Calculated properties

Ni3Si (trinickel silicide) (space group No. 221), Zn dissolved, rich limits set by the pure elements or spontaneous vacancies, ignoring other compounds by r²SCAN (remark: this method missed its lab check; this route is in doubt) → activation energy for Ni-vacancy-mediated diffusion at equilibrium under Ni-rich conditions, referenced to the most stable site 3.34 eV, equilibrium activation energy Q for diffusion via Ni vacancies in the Si-rich limit, measured from its lowest-energy site 1.95 eV